Q: What does r2SCAN give for the (100) surface plane of CuGa2Sc2 (P4/mbm, #127) (12.9 Å thin film)?
A: The electronic DOS in a window of about ±0.2 eV centered on the Fermi energy is 0.717 states/eV per atom.

Q: What does r2SCAN+rVV10 give for In on the Ge site in GeLa2NiO6 (C2/m, #12) (substituted fraction x = 1/4) (remark: not the ground state; doubtful: it includes the strain energy of another functional's geometry)?
A: The substitutional energy is 2.17 eV.

Q: What does r2SCAN give for the (101) surface plane of Ag2Ca3Zn (P4/mmm, #123) (10.3 Å thin film)?
A: The γ_surf is 0.83 J/m2.

Task: estimate the HSE06 result for Si on the Ga site (site 1 of 2) in Cu11Ga3 (Pm, #6) (substituted fraction x = 1/6).
Answer: electronic DOS in a window of about ±0.4 eV centered on the Fermi energy 0.235 states/eV per atom

Task: estimate the PBEsol result for Sr on the K site (next to 4 K, 3 Mg and 4 Sn) in CdK4MgSn2 (P-6m2, #187) (substituted fraction x = 1/16).
Answer: calculated energy of the lowest unoccupied state relative to the highest occupied state 0.000 eV

Task: estimate the HSE06 result for a film with its surfaces parallel to the (110) planes of Al4CoRh5 (around 8 angstroms thick, outermost aluminum swapped out for copper).
Answer: WF 4.71 eV

Task: estimate the r2SCAN+D3(BJ) result for Se on the O site (4-fold site) in BiMg2O6V (Cmcm, #63) (substituted fraction x = 1/24).
Answer: substitutional energy 4.25 eV

Task: estimate the PBEsol result for neutral Si on the Ge site in C3GeSi4 (Pm, #6) (32-atom cell, μ_i = μ_i(pure element)).
Answer: formation energy E_f -0.25 eV

Task: estimate the PBEsol+DMFT result for Fe on the Cr site in CrRh3 (Pm-3m, #221) (substituted fraction x = 1/8).
Answer: largest long-lived d-shell local moment in the paramagnetic state 2.681 μB and largest instantaneous d-electron local moment 2.904 μB

Q: What does r2SCAN+D3(BJ) give for Cu2HgS3SeSi (Cm, #8)?
A: The heat of formation is -0.50 eV atom⁻¹.

Task: estimate the r2SCAN result for B substituting for C (site 1 of 3) in Zr6C5 (C2/m) (1 in 15).
Answer: substitutional energy 1.31 eV

Task: estimate the LDA result for CuCoTiSe4 (Imma).
Answer: electronic DOS in a window of about ±0.4 eV centered on the Fermi energy 0.630 states/eV per atom

Task: estimate the PBEsol result for WH (P-3m1).
Answer: electronic DOS in a window of about ±0.4 eV centered on the Fermi energy 0.367 states/eV per atom

Task: estimate the r2SCAN result for CaNiIn2 (Cmcm).
Answer: unit cell dimension a 4.310 Å, lattice parameter b 10.48 Å, unit-cell edge length c 7.551 Å, mass per unit volume 6.396 g/cm^3, mean nearest-neighbor separation 2.724 Å and shortest interatomic contact 2.660 Å

Q: What does GAM give for scandium orthovanadate (Cmcm, #63) (remark: doubtful)?
A: The orientationally averaged effective hole mass (harmonic average) is 5.316 m_0.

Task: estimate the rVV10 result for Bi on the S site (site 7 of 7) in S7SeSnW3 (P3m1, #156) (substituted fraction x = 1/21).
Answer: substitutional energy 2.76 eV

Q: What does r2SCAN give for Hf substituting for Ta in Ta2Nb2CrC5 (R-3m) (1 in 8)?
A: The substitutional energy is -0.79 eV.

Q: What does LAK give for Pb8S3Se3Te2 (P2/m, #10)?
A: The onset of the high-absorption region (α ≥ 10/μm) is 1.882 eV, the reflectivity R(λ = 589 nm) is 47.19 %, the refractive index at 589 nm is 5.218, the Im(ñ) at 589 nm is 0.924, the refractive index at 193 nm is 0.824 and the Im(ñ) at 193 nm is 1.389.

Task: estimate the PBEsol result for Mo2GaB (P63/mmc).
Answer: bulk modulus B 208 GPa

Task: estimate the PBEsol result for Rh4CuNiAl6 (C2/m).
Answer: mean atomic volume 12.9 Å^3/atom

Q: What does HSE06+D3(BJ) give for Se on the Te site (site 3 of 3) in zirconium tritelluride (P21/m, #11) (substituted fraction x = 1/24)?
A: The substitutional energy is -0.20 eV.

Task: estimate the LDA result for the (11-20) surface of Co3Zn (P-6m2) (7.5 Å film).
Answer: net magnetization 1.17 μ_B/atom

Q: What does r2SCAN give for Ge substituting for Bi in LiBi (P4/mmm) (1 in 16)?
A: The average distance from the impurity site to the 12 nearest atoms is 3.104 Å and the relative change in volume per atom is -1.661 %.

Task: estimate the PBEsol result for Mg4HfZrFe2Rh8 (I4/mmm).
Answer: heat of formation -0.53 eV atom⁻¹